Simulation summary

At the DFT (PBEsol) level, orthorhombic ordered Zn$_{0.5}$Hg$_{0.5}$S (Pmn2$_1$) ((001) biaxial strain, ε = +0.75%) shows an energy relative to the unstrained cell of 0.793 meV/atom and a mean in-plane stress, positive in tension of 0.753 GPa.
According to CHGNet 0.3.0 (machine-learned potential), FeB (Cmcm) (+4.5% shear strain between [100] and [001]) has an energy relative to the unstrained cell of 2.882 meV/atom and a shear stress of 2.980 GPa.
At the DFT (PBEsol) level, Cu2InGaTe4 (I-42m) (+1.5% biaxial strain in the (001) plane) shows an energy relative to the unstrained cell of 2.356 meV/atom and a mean in-plane stress, positive in tension of 0.895 GPa.
According to DFT-LDA, 4H-zinc sulphide (+3.6% biaxial strain in (0001), no Poisson relaxation) has an energy relative to the unstrained cell of 27.78 meV/atom and a mean in-plane stress, positive in tension of 6.030 GPa.
According to r2SCAN meta-GGA, hexagonal Ca$_2$NI (P6$_3$/mmc) ((10-10) biaxial strain, ε = +1%) has an energy relative to the unstrained cell of 1.611 meV/atom and a mean in-plane stress, positive in tension of 1.114 GPa.
At the r²SCAN+D3(BJ) level, trigonal ordered Hf$_{0.5}$Zr$_{0.5}$S$_{0.75}$Se$_{1.25}$ (P3m1) ((0001) biaxial strain, ε = +3%) shows an energy relative to the unstrained cell of 19.73 meV/atom and a mean in-plane stress, positive in tension of 4.134 GPa.
At the r2SCAN meta-GGA level, geikielite (MgTiO3) (R-3) (+2% biaxial strain in the (11-20) plane) shows an energy relative to the unstrained cell of 7.907 meV/atom and a mean in-plane stress, positive in tension of 6.012 GPa.
According to OFR2, trigonal ordered InP$_{0.5}$As$_{0.5}$ (P3m1) ((0001) biaxial strain, ε = -1.2%) has an energy relative to the unstrained cell of 3.901 meV/atom and a mean in-plane stress, positive in tension of -1.689 GPa.
According to r²SCAN+D3(BJ)+SOC, Ag2HgGeTe4 (I-4) (+1.5% biaxial strain in the (001) plane) has an energy relative to the unstrained cell of 1.552 meV/atom and a mean in-plane stress, positive in tension of 0.521 GPa.
At the SOGGA level, triclinic GaAlCdSe$_3$Te (P1) ((100) biaxial strain, ε = +3%) shows an energy relative to the unstrained cell of 9.138 meV/atom and a mean in-plane stress, positive in tension of 1.847 GPa.
According to r2SCAN meta-GGA, rhombohedral B$_5$PAsSb$_3$ (R3m) (+1.5% biaxial strain in (10-10), no Poisson relaxation) has an energy relative to the unstrained cell of 6.804 meV/atom and a mean in-plane stress, positive in tension of 4.411 GPa.
At the DFT-LDA level, As2SSe2 (R-3m) (+3% biaxial strain in the (0001) plane, other dimensions held) shows an energy relative to the unstrained cell of 18.37 meV/atom and a mean in-plane stress, positive in tension of 4.422 GPa.
According to HSEsol+SOC, trigonal SnNiAuIn (P3m1) (+1.5% biaxial strain in (11-20), no Poisson relaxation) (remark: doubtful) has an energy relative to the unstrained cell of 6.585 meV/atom.
At the PET-OMAD-S (machine-learned potential) level, body-centered tetragonal zinc oxide (+2.4% strain applied along the [001] axis) shows an energy relative to the unstrained cell of 2.645 meV/atom and a uniaxial stress, positive in tension of 2.909 GPa.
At the PET-OMAD-S (machine-learned potential) level, TiCu2Al (Fm-3m) (+1% biaxial strain in the (110) plane) shows an energy relative to the unstrained cell of 2.011 meV/atom and a mean in-plane stress, positive in tension of 2.395 GPa.
At the r2SCAN meta-GGA level, tetragonal ordered Mg$_{0.2}$Cd$_{0.8}$Te (I-4m2) (-3% biaxial strain in (001), no Poisson relaxation) shows an energy relative to the unstrained cell of 17.86 meV/atom and a mean in-plane stress, positive in tension of -2.920 GPa.
At the PET-OMat-S (machine-learned potential) level, rhombohedral CoRu$_4$Mo (R3) ((0001) biaxial strain, ε = +1.6%) shows an energy relative to the unstrained cell of 10.45 meV/atom and a mean in-plane stress, positive in tension of 7.259 GPa.
According to rev-vdW-DF2, BaCO3 (R3m) (-0.5% biaxial strain in the (0001) plane) has an energy relative to the unstrained cell of 0.253 meV/atom and a mean in-plane stress, positive in tension of -0.487 GPa.
At the r2SCAN meta-GGA level, Ge3Si (P3m1) (+2% biaxial strain in the (0001) plane, other dimensions held) shows an energy relative to the unstrained cell of 10.27 meV/atom and a mean in-plane stress, positive in tension of 3.750 GPa.
At the GFN1-xTB (tight binding) level, SiN2 (Pa-3) (+2% uniaxial strain along [111], other dimensions held) shows an energy relative to the unstrained cell of 6.097 meV/atom and a uniaxial stress, positive in tension of 12.50 GPa.
At the CAM-B3LYP level, zinc-blende mercury telluride ((001) biaxial strain, ε = +1.2%) (remark: doubtful: the run may have ended in a false, metastable or unconverged electronic or spin state) shows an energy relative to the unstrained cell of 12.14 meV/atom and a mean in-plane stress, positive in tension of 0.468 GPa.
According to DFT (PBEsol), tetragonal Y$_2$SiMoO$_8$ (I-4) (+2.4% biaxial strain in (001), no Poisson relaxation) has an energy relative to the unstrained cell of 15.78 meV/atom and a mean in-plane stress, positive in tension of 8.640 GPa.
At the DFT (PBEsol) level, monoclinic CdCu$_2$SiSTe$_2$Se (Cm) (sheared by +3.6% between the [100] and [010] axes) shows an energy relative to the unstrained cell of 1.433 meV/atom and a shear stress of 0.540 GPa.
According to WC, rock-salt lead telluride (Fm-3m) (+2.25% strain applied along the [110] axis) has an energy relative to the unstrained cell of 2.502 meV/atom and a uniaxial stress, positive in tension of 1.061 GPa.